DFT (r2SCAN) run on monoclinic HfO2 (P2_1/c), Cu-Si pair (Cu_{i}–Si_{Hf}), charge +1, atom: O with 1 Si at 1.89 Å, 1 Cu at 2.05 Å and 2 Hf at 2.19 to 2.39 Å, 1.9 Å from the defect finished: ground-state Bader charge of O = -1.42 e, change in O Bader charge relative to the perfect crystal = -0.12 e